PBE0-D3(BJ)//ωB97X-D3(BJ) predicts that the gas-phase dissociative electron attachment e⁻ + RuCpMe → RuMe⁻ + Cp (remark: not checked against measurements) has a thermochemical threshold Eth(0 K) of 3.09 eV.
B2GP-PLYP-D3(BJ)//ωB97X-D3(BJ) gives the gas-phase dissociative electron attachment e⁻ + GaBr3(PMe3) → GaBr2(PMe3)⁻ + Br (remark: not checked against measurements) a thermochemical threshold Eth(0 K) of 1.67 eV.
ωB97M-V//ωB97X-D3(BJ) gives the gas-phase dissociative ionization e⁻ + IrHF3 → IrHF2 + F⁺ + 2 e⁻ (remark: not checked against measurements) a thermochemical threshold Eth(0 K) of 20.25 eV.
PBE0-D3(BJ)//ωB97X-D3(BJ) predicts that the gas-phase dissociative electron attachment e⁻ + Mo(NtBu)Cl → Mo(NtBu) + Cl⁻ (remark: not checked against measurements; a ground state's spin is unsure) has a thermochemical threshold Eth(0 K) of 1.75 eV.
B2GP-PLYP-D3(BJ)//ωB97X-D3(BJ) gives the AlF + O⁺ + 2e⁻ channel in the electron ionization of gas-phase AlOF (remark: not checked against measurements) a thermochemical threshold Eth(0 K) of 17.84 eV.
ωB97M-V//ωB97X-D3(BJ) predicts that the gas-phase dissociative ionization e⁻ + AlMe(NMe2)2 → AlMe(NMe2) + NMe2⁺ + 2 e⁻ (remark: not checked against measurements; a ground state's spin is unsure; the ion is taken intact, though it has a lower isomer) has a thermochemical threshold Eth(0 K) of 12.83 eV.
CCSD(T)//ωB97X-D3(BJ) predicts that the dissociation of an isolated InCl2I molecule into InCl2 and I⁻ upon capture of a free electron (remark: not checked against measurements) has a thermochemical threshold Eth(0 K) of -0.33 eV.
ωB97M-V//ωB97X-D3(BJ) gives the gas-phase DI process e⁻ + MoCl(CO)2 → 2e⁻ + MoCl(CO)⁺ + CO (remark: not checked against measurements; a ground state's spin is unsure) a thermochemical threshold Eth(0 K) of 9.09 eV.